DFT results

- two WSSe layers sliding from AbA BcB to AbA CaC stacking, the top one S-W-Se and the bottom one Se-W-S from below, out-of-plane pressure of 1 GPa, stacking labeled bottom to top, anions in uppercase: rev-vdW-DF2 (remark: the same calculation in r2SCAN+rVV10 missed its lab check; sensitive to the choice of valence shells) width of a shear domain wall (Frenkel-Kontorova model) 3.44 nm